Calculated properties

Compound	Space group	Method	Majority-spin plasma energy [eV]	N(EF) for majority spin [per eV per atom]	Electron-phonon coupling strength in the majority-spin channel	Majority-spin transport electron-phonon coupling constant	ħω_p (minority spin) [eV]	Fermi-level DOS of minority-spin electrons [per eV per atom]
Co8Al	I4/mmm	GGA-PBEsol	4.5	0.19	0.086	0.087	2.4	0.90
FeB-type MnB	Pnma	GGA-PBEsol	2.0	0.41	0.42	0.43	3.0	0.19